{"compound": "CH3CH(CH3)OH adsorbed on Ru(0001) precovered with 1.9 (Cp) per nm²", "system": "1.59 nm² cell", "method": "rev-vdW-DF2", "shortest bond from adsorbate O to surface Ru [Å]": 2.36, "longest C-C bond length within the adsorbate [Å]": 1.52, "C-O bond length within the adsorbate [Å]": 1.46}